We ran PET-OMat-S (machine-learned potential) on the (11-20) face of Mo2Ru3Ni intermetallic (No. 156) (4.1 Å thick) and found that its E_surf is 2.53 J m⁻².